DFT (r2SCAN) predicts that a neutral vacancy on the Zr sublattice (V_Zr) in MgSc2ZrO (P4/mmm) (40-atom simulation cell) has an average outward breathing displacement of the defect's nearest neighbours of 0.014 Å and a displacement d_max of the most displaced host atom of 0.042 Å. DFT (r2SCAN) predicts that a neutral Pt vacancy in Ca2PtGe2 (C2/m) (30-atom cell) has an average outward breathing displacement of the defect's nearest neighbours of 0.118 Å and a displacement d_max of the most displaced host atom of 0.162 Å. DFT (r2SCAN) gives a neutral vacancy on the K sublattice (V_K) in CsKNaP (P-3m1) (32-atom simulation cell) an average outward breathing displacement of the defect's nearest neighbours of -0.135 Å and a displacement d_max of the most displaced host atom of 0.387 Å. rev-vdW-DF2 gives a neutral vacancy on the Te sublattice (V_Te) in 1T-CrTe2 (27-atom simulation cell) an average outward breathing displacement of the defect's nearest neighbours of 0.176 Å and a displacement d_max of the most displaced host atom of 0.178 Å. DFT (r2SCAN) gives a neutral W vacancy (next to 8 W) in TiTa2W5 (I4/mmm) (32-atom cell) an average outward breathing displacement of the defect's nearest neighbours of -0.060 Å and a displacement d_max of the most displaced host atom of 0.060 Å. DFT (r2SCAN) gives neutral Mg on the Pb site (Mg_Pb) (site 1 of 3) in MgPb3S3Se (R3m) (32-atom simulation cell) an average outward breathing displacement of the defect's nearest neighbours of -0.217 Å and a displacement d_max of the most displaced host atom of 0.230 Å. DFT (r2SCAN) predicts that a neutral Si vacancy in Y3PdZn3Si2 (P31m) (27-atom cell) has an average outward breathing displacement of the defect's nearest neighbours of 0.018 Å and a displacement d_max of the most displaced host atom of 0.097 Å. DFT (r2SCAN) gives a neutral vacancy on the In sublattice (v_In) in Sc2VInN (P4/mmm) (30-atom simulation cell) an average outward breathing displacement of the defect's nearest neighbours of -0.049 Å and a displacement d_max of the most displaced host atom of 0.089 Å. DFT (r2SCAN) predicts that a neutral vacancy on the Cl sublattice (V_Cl) in Pd2OCl2 (I41/amd) (30-atom simulation cell) has an average outward breathing displacement of the defect's nearest neighbours of -0.032 Å and a displacement d_max of the most displaced host atom of 0.400 Å. DFT (r2SCAN) gives a neutral vacancy on the Pd sublattice (V_Pd) (next to 4 Hf and 8 Pd) in HfPd5Cu2 (C2/m) (32-atom simulation cell) an average outward breathing displacement of the defect's nearest neighbours of -0.040 Å and a displacement d_max of the most displaced host atom of 0.057 Å. DFT (r2SCAN) predicts that a neutral vacancy on the Ti sublattice (V_Ti) in Hf2TiInN (P4/mmm) (30-atom simulation cell) has an average outward breathing displacement of the defect's nearest neighbours of -0.004 Å and a displacement d_max of the most displaced host atom of 0.057 Å. DFT (r2SCAN) gives a neutral vacancy on the Sc sublattice (V_Sc) (site 1 of 2) in Sc3SiSe2 (C2/c) (36-atom simulation cell) an average outward breathing displacement of the defect's nearest neighbours of 0.016 Å and a displacement d_max of the most displaced host atom of 0.053 Å. DFT (r2SCAN) predicts that a neutral Ga vacancy (site 3 of 4) in In2Ga4PAs5 (Cm) (36-atom cell) has an average outward breathing displacement of the defect's nearest neighbours of -0.147 Å and a displacement d_max of the most displaced host atom of 0.165 Å. r²SCAN+D3(BJ) predicts that a neutral vacancy on the W sublattice (V_W) (next to 1 S and 5 Se) in Ta2W2S3Se5 (Pm) (24-atom simulation cell) has an average outward breathing displacement of the defect's nearest neighbours of 0.040 Å and a displacement d_max of the most displaced host atom of 0.465 Å. DFT (r2SCAN) predicts that a neutral vacancy on the O sublattice (V_O) in LuLaO2 (R-3m) (28-atom simulation cell) has an average outward breathing displacement of the defect's nearest neighbours of 0.044 Å and a displacement d_max of the most displaced host atom of 0.044 Å. hybrid DFT (HSE06) predicts that a neutral S vacancy (site 3 of 6) in MgCdZn4S6 (P3m1) (36-atom cell) has an average outward breathing displacement of the defect's nearest neighbours of -0.191 Å and a displacement d_max of the most displaced host atom of 0.543 Å.